First-principles data

Crystal & Space group & Case & Functional & Remark & Result & experiment \\
\hline
La6InAgZn4 & I4/mmm & +2.4% uniaxial strain along [001], other dimensions held & r²SCAN & - & electronic DOS in a window of about ±0.4 eV centered on the Fermi energy 0.934 states/eV per atom; strain energy E$_{s}$ 3.300 meV/atom; uniaxial stress (+ tensile, − compressive) 1.517 GPa & - \\
Al$_{4}$YZr & F$\bar{4}$3m, cubic & - & SOGGA & - & Poisson's ratio (Voigt–Reuss–Hill average) 0.174; aggregate compressional wave velocity V$_{P}$ 7.092 km s⁻¹; S-wave velocity of the polycrystalline material 4.457 km s⁻¹; θ$_{D}$ from the mean sound velocity 552.9 K & - \\
wurtzite ZnS & P63mc & at 4 GPa & r²SCAN & - & ΔV/V$_{0}$ -4.473 % & - \\
TiW & Cmmm, orthorhombic & - & MS-B86bl & - & calculated band gap 0.00 eV & - \\
HgLaS$_{2}$ & Pmma, orthorhombic & - & r²SCAN & - & atomic volume 25.4 Å³/atom & - \\
AlIn$_{5}$Ni$_{2}$Ru$_{4}$ & I4/mmm, tetragonal & - & r²SCAN & - & atomic volume 15.5 Å³/atom & - \\
BaLiSScSe$_{2}$ & Cmcm, orthorhombic & (100)-plane biaxial strain: +2% & HSE06 & - & calculated smallest valence-to-conduction band gap at the same k-point 2.427 eV; strain energy E$_{s}$ 6.052 meV/atom; direction-averaged in-plane stress σ$_{ip}$ (positive for tension) 2.015 GPa & - \\
CNbTi & I4$_{1}$md, tetragonal & - & SevenNet-l3i5 (machine-learned potential) & - & ΔH$_{f}$ -0.58 eV atom⁻¹ & - \\
Mg$_{4}$SeTe$_{3}$ & I$\bar{4}$2m, tetragonal & - & evGW@r2SCAN & - & calculated band gap 4.02 eV & - \\
Au$_{4}$Mg$_{2}$Rh & I4/mmm, tetragonal & - & PBEsol & - & c$_{33}$ 154.8 GPa; c$_{44}$ 62.30 GPa; Poisson's ratio (Voigt–Reuss–Hill average) 0.312; aggregate compressional wave velocity V$_{P}$ 3.971 km s⁻¹; S-wave velocity of the polycrystalline material 2.078 km s⁻¹; θ$_{D}$ from the mean sound velocity 265.5 K & - \\
SnVS3Se & P3m1 & - & r2SCAN+D3(BJ) & without LO-TO splitting & highest phonon wavenumber at q = 0 (without LO–TO splitting) 368 1/cm & - \\
ZrTi2Pt3Si3 & P3m1 & +2% biaxial strain in the (0001) plane & PBEsol & - & atomic volume 17.7 Å³/atom & - \\
GaSb & R$\bar{3}$m, rhombohedral & -1% uniaxial deformation along [0001] & r²SCAN & - & unit-cell parameter a 4.353 angstrom; unit-cell edge length c 21.13 angstrom; D$_{calc}$ 5.502 g cm⁻³; mean nearest-neighbour (NN) spacing 2.558 angstrom; shortest Ga–neighbor distance in the first coordination shell 2.450 angstrom; longest Ga bond length in the first coordination shell 2.665 angstrom & unstrained GaSb (zincblende, F-43m): density = 5610 kg/m³ (298 K) \\
AlB$_{2}$GaN$_{4}$ & R3m, rhombohedral & (0001)-plane biaxial strain: +1% & DSH & - & calculated band gap 4.90 eV & - \\
F$_{6}$PbW & R$\bar{3}$, rhombohedral & - & SevenNet-0 (machine-learned potential) & - & bulk modulus B$_{0}$ 10 GPa & - \\
Nb$_{10}$PbSi & C2/m, monoclinic & - & r²SCAN & - & average Nb-site bond length (12 nearest neighbors) 2.988 angstrom & - \\
wurtzite-derived Mg2SbN3 & Cmc21 & -1.6% uniaxial strain along [001] & AM05 & - & calculated band gap 1.60 eV & - \\
CrHfN$_{3}$Ti & Imm2, orthorhombic & - & HSE06 & - & calculated band gap 0.00 eV & - \\
IrTiW$_{2}$ & P4$_{2}$/mmc, tetragonal & - & r²SCAN & - & electronic DOS in a window of about ±0.2 eV centered on the Fermi energy 0.871 states/eV per atom & - \\
S$_{7}$Sn$_{3}$TeV & P3m1, trigonal & with the lattice vectors of Sn$_{3}$ZrS$_{7}$Te & rVV10 & - & net magnetic moment μ 0.10 Bohr magnetons per atom & - \\
As$_{3}$BeCdSbSn$_{2}$ & Cm, monoclinic & (001)-plane biaxial strain: -2.4% & PBEsol & - & atomic volume 25.5 Å³/atom & - \\
AlAsIn$_{3}$P$_{3}$ & Cm, monoclinic & - & HSE06 & - & atomic volume 24.9 Å³/atom & - \\
Co$_{2}$RuV & P4/mmm, tetragonal & - & SOGGA & - & electronic DOS in a window of about ±0.2 eV centered on the Fermi energy 0.972 states/eV per atom; mean magnitude of the group velocity on the Fermi surface 3.323 10⁵ m/s; isotropic shear modulus μ (Hill approximation) 157.4 GPa; Young's modulus (Voigt–Reuss–Hill average) 400.4 GPa; c$_{11}$ 414.4 GPa; c$_{12}$ 251.8 GPa & - \\
rhombohedral Al4C3 & R-3m & +1.5% biaxial strain in the (11-20) plane, other dimensions held & DD-r2SCANH & - & calculated smallest valence-to-conduction band gap at the same k-point 3.079 eV & - \\
Au$_{3}$InPd$_{2}$ & P$\bar{6}$m2, hexagonal & - & r²SCAN & - & ΔH$_{f}$ -0.15 eV atom⁻¹ & - \\
Al$_{2}$In$_{2}$La & I4/mmm, tetragonal & - & r²SCAN & - & out-of-plane (c-axis) ρλ product 11.88 10⁻¹⁶ Ω m² & - \\
Ra2MgSeO6 & Fm-3m & - & PBEsol & doubtful & hole effective mass (harmonic mean over directions) 2.283 mₑ & - \\
Mg$_{2}$Se$_{3}$Sn$_{2}$Te & Cm, monoclinic & (100)-plane biaxial strain: -1% & PBEsol & doubtful & ε$_{s}$ 69.5 & - \\
Hf4Ga3Si5 & Cm & - & r2SCAN+SOC & - & electronic DOS in a window of about ±0.4 eV centered on the Fermi energy 0.306 states/eV per atom & - \\
CCoY$_{2}$Zn & P4/mmm, tetragonal & - & r²SCAN & - & D$_{calc}$ 5.836 g cm⁻³; mean nearest-neighbour (NN) spacing 2.331 angstrom; unit-cell parameter a 4.982 angstrom; unit-cell edge length c 3.601 angstrom; average Zn-site bond length (8 nearest neighbors) 3.074 angstrom & - \\
TiRh3 & Pm-3m & +1.5% uniaxial strain along [111] & HSE06 & - & calculated band gap 0.00 eV & unstrained TiRh3 (Pm-3m): band gap = 0 eV (a metal, no gap) \\
PtS$_{3}$TeW & P3m1, trigonal & - & rVV10 & - & atomic volume 21.3 Å³/atom & - \\